Simulation summary

GLLB-SC predicts that SrPbZrTiO6 (P4mm) (+3% uniaxial strain along [001], other dimensions held) has a theoretical band gap of 3.59 eV.
PET-OMAD-S (machine-learned potential) gives chalcopyrite cadmium tin arsenide an elastic constant C44 of 33.05 GPa, a ν (Hill average) of 0.302, a v_L (polycrystal) of 3.918 km/s, a speed of sound (shear waves, polycrystal) of 2.086 km/s and a Debye temperature from elastic constants of 228.5 K. In the lab, CdSnAs2 (I-42d) shows a transverse speed of sound of 2.06 km/s and a Debye temperature of 223 K (from elastic constants).
SevenNet-0 (machine-learned potential) gives FeHI (P63/mmc) (remark: not the ground state; doubtful: it relaxed to a cell whose proportions differ from the given one's by over 8%; without LO-TO splitting) a top zone-centre optical mode of 3121 cm^-1.
Stillinger-Weber (force field) predicts that Cd3TeS2 (#36) (+1.2% strain applied along the [100] axis) has a V/N of 27.7 Å³ per atom.
PET-OMat-S (machine-learned potential) predicts that CdPbSSe (#8) has a formation enthalpy of -0.51 eV/atom.
PBE+D3(BJ) predicts that hafnium disulfide (#186) has a mass density of 6.140 g/cc, an avg. NN distance r_NN of 2.542 angstrom, a unit cell dimension a of 3.609 angstrom, a lattice parameter c of 11.63 angstrom and a shortest Hf nearest-neighbor distance of 2.541 angstrom. Experiment gives HfS2 (hexagonal, P-3m1) a density of 6 g/cm³.
PBEsol predicts that Cd5Zn3SSe7 (#160) (-3.6% equibiaxial strain in (0001)) has a unit cell dimension a of 4.000 angstrom, a lattice parameter c of 84.51 angstrom, a mass density of 5.714 g/cc, an avg. NN distance r_NN of 2.498 angstrom, a minimum distance from Cd to its nearest neighbors of 2.493 angstrom and a distance from Cd to its farthest first-shell neighbor of 2.618 angstrom.
r²SCAN predicts that SrB2VO6 (#148) has a maximum atom-resolved spin moment of 1.020 Bohr magnetons.
SevenNet-l3i5 (machine-learned potential) predicts that BaPt2Se3 (#92) has a wavenumber of the lowest-lying optical phonon at the Brillouin zone centre (negative if imaginary) of 19.48 cm^-1.
PBE gives Mg3HgO4 (#65) (-0.75% equibiaxial strain in (100)) (remark: doubtful) a relative permittivity ε_r (electronic contribution, averaged over directions) of 4.720.
PBEsol predicts that CoNiIn2 (#123) ((001) biaxial strain, ε_∥ = -2.4%, ε_⊥ = 0) has a magnetization M of 0.14 Bohr magnetons per atom.
optB88-vdW predicts that Cs4AlNbBr12 (#166) has a V/N of 34.3 Å³ per atom.
rSCAN gives B2 IrAl an average Fermi velocity of 4.907 10⁵ m/s.
PBEsol predicts that HfTi2N3 (#139) (-1.2% equibiaxial strain in (100)) has a lattice parameter c of 12.83 angstrom, a mass density of 8.789 g/cc, an avg. NN distance r_NN of 2.075 angstrom, a minimum distance from Ti to its nearest neighbors of 2.033 angstrom, a distance from Ti to its farthest first-shell neighbor of 2.222 angstrom and a strain component in the direction normal to (100) of 0.808 %.
PBE predicts that Pt3Zn5 (#25) (+0.75% equibiaxial strain in (001)) has a unit cell dimension a of 4.576 angstrom, a unit-cell edge length b of 5.678 angstrom, a lattice parameter c of 4.601 angstrom, a mass density of 12.67 g/cc, an avg. NN distance r_NN of 2.640 angstrom and a minimum distance from Zn to its nearest neighbors of 2.618 angstrom.
PW91 gives a 2D form of tin monoselenide (biaxially strained in plane by +2%) a theoretical direct band gap of 1.170 eV.
PBE predicts that SiGe (Pmma) has a unit cell dimension a of 3.956 angstrom, a unit-cell edge length b of 3.962 angstrom, a lattice parameter c of 5.597 angstrom, a mass density of 3.812 g/cc, an avg. NN distance r_NN of 2.405 angstrom and a minimum distance from Si to its nearest neighbors of 2.385 angstrom.
r²SCAN predicts that germanium telluride (#216) (remark: doubtful: it includes the strain energy of another functional's geometry) has a relative total energy (R3m phase taken as zero) of 302.9 meV atom⁻¹.
PBEsol predicts that GaAlNAs (#156) has an electronic density of states near the Fermi level (within about 0.2 eV) of 0.146 states/eV per atom and an average Fermi velocity of 4.144 10⁵ m/s.
PET-MAD-S 1.6 (machine-learned potential) predicts that Pd2Ni2AuIn5 (Pm) (+2% biaxial strain in the (001) plane, other dimensions held) has an E_strain of 10.38 meV atom⁻¹ and a half-trace of the in-plane stress tensor (compression negative) of 4.264 GPa.
PBEsol gives B2 ScRu (#221) (at 16 GPa) (remark: without LO-TO splitting) a top zone-centre optical mode of 254 cm^-1.
PBEsol gives InGaAl4N6 (#8) (-2.25% strain along [010], no Poisson relaxation) (remark: doubtful) a hole conductivity effective mass (directional harmonic mean) of 1.252 m₀.
PBE gives RhCuAl (#69) (remark: doubtful) a unit cell dimension a of 4.908 angstrom.
SevenNet-l3i5 (machine-learned potential) predicts that ZrSiC2 (#156) (remark: without LO-TO splitting) has a top zone-centre optical mode of 808 cm^-1.